First-principles data

## diamond cubic Si (No. 227), point defect Cl_i, most stable geometry for each charge state
DFT-HSE06 results
remark: a charge isn't stable at this strain
charge transition level ε(+1/0) relative to the VBM at +2% biaxial strain in the (001) plane, most favorable defect orientation: 0.871 eV

## diamond (C), B_C–H_i complex, most stable geometry for each charge state
DFT-HSE06 results
remark: the pair may not be bound; a charge isn't stable at this strain
charge transition level ε(-1/-2) relative to the VBM at +2% biaxial strain in the (001) plane, most favorable defect orientation: 4.725 eV